Simulation summary

AgAu2Zn in P4/mmm
functional: r²SCAN
remark: metallic, and in good metals electrons carry most of the heat
electronic thermal conductivity κ_e at 300 K estimated using the Wiedemann-Franz law: 140 W m-1 K-1
bulk modulus divided by modulus of rigidity: 5.59
speed of sound (longitudinal): 3.35 km s⁻¹
shear sound velocity: 1.27 km s⁻¹
average acoustic velocity: 1.45 km s⁻¹
Debye temperature: 169 K
κ_L,min: 0.51 W m-1 K-1

N2H4·H2O in P3121
functional: r2SCAN+rVV10
electron effective mass m_n* (density of states): 1.2 m_0
effective DOS N_c (T = 300 K): 3.4e+19 per cm³
energy separation between the two lowest conduction bands: 0.87 eV
effective mass of holes: 8.5 m_0
m*_DOS,h: 14 m_0
N_v at 300 K: 1.3e+21 per cm³

Nb2W3B2 in C2/m
functional: r²SCAN
density of states at the Fermi energy including spin-orbit interaction: 0.31 per eV per atom
cohesive energy per atom with spin-orbit coupling (SOC): 7.22 eV per atom

K6Br5F in C2/m
functional: r2SCAN+rVV10
principal component of the electric field gradient at the fluorine site: 0.07 ×10²¹ V/m²
F quadrupolar asymmetry parameter η_Q: 0.60

Bi4(Te2O10)(IO3)2Cl2 in Cc
functional: r²SCAN
effective electron mass in the b direction: 1.6 m_0
effective electron mass at 5° to the a direction: 2.5 m_0
electron effective mass at 5° from the normal to the ab plane: 8.2 m_0

RbFeTaSe3 in P21/m
functional: r²SCAN
principal component of the electric field gradient at the rubidium site: -5.26 ×10²¹ V/m²
Rb quadrupolar asymmetry parameter η_Q: 0.37
magnitude of e²qQ/h at the Rb site: 17.0 MHz
position of the highest-frequency peak in the rubidium NQR spectrum: 8.68 MHz
principal component of the electric field gradient at the iron site: -1.69 ×10²¹ V/m²
Fe quadrupolar asymmetry parameter η_Q: 0.53

Nb4InC2Se in P-6m2
functional: r²SCAN
Nb 4d contribution to N(E_F) in states per eV per Nb atom: 0.59
In 5s contribution to N(E_F) in states per eV per In atom: 0.053
In 5p contribution to N(E_F) in states per eV per In atom: 0.15
C 2p contribution to N(E_F) in states per eV per C atom: 0.082
Se 4p contribution to N(E_F) in states per eV per Se atom: 0.12

SrEuF4 in P4/mmm
functional: r²SCAN
calculated band gap E_g: 0.27 eV

Mg3CdPo4 in P-43m
functional: r2SCAN+rVV10
calculated band gap E_g: 1.22 eV

TaNb5Ru6 in Cmmm, 99Ru Mössbauer spectrum
functional: r²SCAN
mean IS (vs. metallic Ru): 0.03 mm/s

La6Co2Al in Immm
functional: r²SCAN
La 5d contribution to N(E_F) in states per eV per La atom: 0.76
La 4f contribution to N(E_F) in states per eV per La atom: 0.083
Co 3d contribution to N(E_F) in states per eV per Co atom: 0.54
Al 3p contribution to N(E_F) in states per eV per Al atom: 0.62

MnCuAu4 in C2/m
functional: r²SCAN
net magnetization: 0.00 μB/atom

C15H14N2OS2 in P-1
functional: r2SCAN+rVV10
ΔH_f: -0.08 eV per atom

K4WO5 in P-1
functional: r²SCAN
⟨q_Bader⟩(K): 0.84 e
⟨q_Bader⟩(W): 2.96 e
⟨q_Bader⟩(O): -1.26 e

Rh6CuGa5 in Cmmm
functional: r²SCAN
reflectance at a wavelength of 450 nm: 49 %
reflectance at a wavelength of 550 nm: 49 %
reflectance at a wavelength of 633 nm: 50 %
reflectance at a wavelength of 650 nm: 50 %

Gd3Ni8Sn4 in P6_3mc
functional: r²SCAN
ΔH_f: -0.44 eV per atom